Crystal	Case	Theory	Remark	Optical permittivity perpendicular to c	Optical permittivity along c
Cd-doped wurtzite ZnO with Cd on 8.33% of cation sites	(0001) film, biaxial strain ε = 0%, one quasi-random cation arrangement in a Zn44Cd4O48 cell	DFT-LDA	the same calculation in r2SCAN+rVV10 missed its lab check	5.44	5.45
ZnO (wurtzite), In content 8.33% of cation sites, compensating cation vacancies 4.17% of cation sites	stress-free, Zn42In4O48 SQS supercell, one configuration	GGA-PBEsol	the same calculation in r2SCAN+rVV10 missed its lab check; the gap is narrow, which makes responses unsure	5.41	5.38
Ca-doped wurtzite ZnO with Ca on 25% of cation sites	(0001) film, biaxial strain ε = +3%, one quasi-random cation arrangement in a Zn36Ca12O48 cell	GGA-PBEsol	the same calculation in r2SCAN+rVV10 missed its lab check	4.45	4.46